LDA gives Ta2Na3SbO9 (space group P-3m1, No. 164) (remark: doubtful: the cell and its end members may not have kept one structure) a ΔH_mix relative to NaTaO3 (Pm-3m) and NaSbO3 (Pm-3m) of -30.29 meV/atom.